First-principles data

Within DFT-HSE06, LiSr2AgO4 (P4/mmm) (-1.5% uniaxial strain along [001]) is found to have a calculated smallest direct gap of 2.420 eV, an energy relative to the unstrained cell of 1.620 meV/atom and a uniaxial stress, positive in tension of -2.518 GPa. PbSnSe2 (P4/mmm) (+1.6% biaxial strain in the (001) plane, other dimensions held) was studied in DFT-r2SCAN, where its energy relative to the unstrained cell equals 6.139 meV/atom and its mean in-plane stress, positive in tension equals 2.057 GPa. SrCaZnBiAs (Cmc21) was studied in BEEF-vdW, where its energy of mixing from SrCaZnAs2 and SrCaZnBi2 in the Cmc21 structure equals 3.485 meV/atom. Within DFT-r2SCAN, V2Cu5Pd (C222) (remark: not the ground state) is found to have a mean distance from Cu to its 12 nearest neighbours of 2.622 Å.